GeGaAsS (#156) / TM / theoretical band gap: 0.98 eV
Au₂BrI (#101) / HSE06+D3(BJ) (remark: doubtful: it relaxed to a cell whose proportions differ from the given one's by over 8%) / formation energy: -0.21 eV/atom
Ag₃PS₄ (silver thiophosphate) (#121) / SevenNet-0 (machine-learned potential) / elastic constant C44: 11.08 GPa / Poisson's ratio (Hill average): 0.415 / longitudinal speed of sound in a polycrystal: 3.662 km/s / transverse speed of sound in a polycrystal: 1.395 km/s / elastic Debye temperature: 167.4 K
VTi₂Ge₆ (#21) / r2SCAN meta-GGA / volume: 15.3 Å³/atom